Computed values

r2SCAN+rVV10 predicts that CH4FrN3 [Pnma, orthorhombic] has an average Bader volume of Fr of 37.0 Å^3, an average Bader volume of C of 4.6 Å^3, an average Bader volume of N of 16.0 Å^3 and an average Bader volume of H of 3.3 Å^3.
r2SCAN+SOC predicts that HfHSeI [R3m, rhombohedral] has a hole-band spin splitting of 130 meV and an energy separation of the spin-split conduction bands of 130 meV.